First-principles data

At the rev-vdW-DF2//r2SCAN+rVV10 level, a neutral P atom on C's site in 4H-SiC(000-1) with hydrogen surface termination (0.98 nm² cell) (remark: r2SCAN+rVV10 missed its lab check; a state is metallic, and so sensitive to the k-mesh) shows a segregation energy from the fifth atomic layer to the top atomic layer (negative if favourable) of -0.65 eV, a segregation energy from the fifth atomic layer to the third atomic layer (negative if favourable) of -0.19 eV and a segregation energy from the fifth atomic layer to the top atomic layer, with that site's H gone to the gas as ½ H2 (negative if favourable) of -2.49 eV.